First-principles data

NiCdZn2O4 [Cm, monoclinic] by GGA-PBE => Ni-site bond length averaged over the 4 nearest neighbours 1.996 Å
Pt5NiGe2Si [Pm] by GGA-PBE => Ni-site bond length averaged over the 4 nearest neighbours 2.425 Å